First-principles data

At the r²SCAN+SOC level, the (11-20) face of trigonal Ta2TiSiC4 (space group P3m1) (6.5 Å thick) (remark: doubtful: it includes the strain energy of another functional's geometry) shows a γ_surf of 2.09 J/m^2.
According to EAM (force field), the (0001) face of trigonal Pd2Ag7 (space group P-31m) (6.9 Å thick) has a γ_surf of 0.84 J/m^2.
At the PBEsol level, the (110) face of cubic NbNi2Sn (space group Fm-3m) (6.5 Å thick) shows a γ_surf of 1.65 J/m^2.
According to rMS-RPBEl, the (010) face of monoclinic InAl4PAs4 (space group Cm) (4.0 Å thick) (remark: doubtful: it includes the strain energy of another functional's geometry) has a γ_surf of 0.53 J/m^2.
According to HISS+SOC, the (010) face of monoclinic Ir2Rh3 (space group P2_1/m) (3.8 Å thick) (remark: doubtful: it includes the strain energy of another functional's geometry) has a γ_surf of 2.98 J/m^2.
At the r²SCAN+SOC level, the (10-10) face of hexagonal Pd6SiSb2 (space group P-62m) (6.0 Å thick) (remark: doubtful: it includes the strain energy of another functional's geometry) shows a γ_surf of 0.92 J/m^2.
According to EAM (force field), the (11-20) surface of Co2Pd3Ni2 (space group R3m) (6.5 Å film) has a γ_surf of 1.83 J/m^2.
At the r2SCAN level, the (010) surface of AgBi2O3F (space group P21/m) (7.1 Å film) shows a γ_surf of 0.35 J/m^2.